Simulation summary

formula & case & method & remark & ¹¹⁵In isotropic hyperfine coupling constant [MHz] & principal value of A(¹¹⁵In) with the smallest magnitude [MHz] & principal hyperfine parameter A$_{ii}$ of ¹¹⁵In (second largest in magnitude) [MHz] & ¹¹⁵In HFCC (largest-magnitude principal component) [MHz] \\
\hline
a-InGaZnO$_{4}$ (cooling rate 270 K/ps) & In atom (neighbours O at 2.03, 2.04, 2.07 and 2.31 Å; nearest metal In at 3.18 Å; 2.18 Å from the defect) at an O vacancy (charge +1; the missing O was bonded to 1 In, 1 Ga and 2 Zn; nearest metals Ga at 1.9 Å, In at 2.2 Å, Zn at 2.4 Å, Zn at 2.6 Å and Ga at 3.4 Å) & LAK on r2SCAN geometries & not checked against measurements; a learned potential made the glass; the isotropic part lacks core polarization; this form is never the stable one in HSE06 & 290 & 270 & 272 & 327 \\